First-principles data

| Formula | Space group | System | Theory | Remark | Result |
|---|---|---|---|---|---|
| tetragonal GePV | P4/nmm | in the TaGeP lattice | HSE06 hybrid DFT | - | lowest zone-center optical phonon frequency (negative if imaginary) 74.85 cm^-1 |
| orthorhombic HfMgSc2 | Cmmm | - | vdW-DF-C09 | - | computed energy gap 0.00 eV |
| rhombohedral BaBiISr | R3m | - | PET-OMat-S (machine-learned potential) | - | average volume per atom 45.3 A^3/atom |
| cubic MnPb4 | Im-3m | - | DFT (PBEsol) | - | ρ 10.32 g/cm³; mean nearest-neighbour distance 2.847 Å; unit-cell parameter a 6.576 Å; average Pb-site bond length (2 nearest neighbors) 2.847 Å |
| rhombohedral BaF6Ni | R-3 | - | HLE17 | doubtful | electron effective mass 3.48 m0 |
| tetragonal Al3Ir4W | P4/mmm | - | PET-OMat-S (machine-learned potential) | - | elastic tensor component C44 157.7 GPa; Poisson's ratio (Voigt–Reuss–Hill average) 0.268; polycrystalline longitudinal elastic wave velocity vl 5.348 km s⁻¹; transverse wave speed cT in a polycrystalline solid 3.012 km s⁻¹; Debye temperature ΘD from the average sound velocity 413.4 K |
| tetragonal O2SeY2 | I4/mmm | - | DD-PBE0 | - | computed energy gap 3.23 eV |
| K2PbHfTe4 | P2/m | - | HSE06 hybrid DFT | - | computed min. direct gap 1.009 eV; harmonic average of the effective mass of holes over crystal directions 0.367 m0 |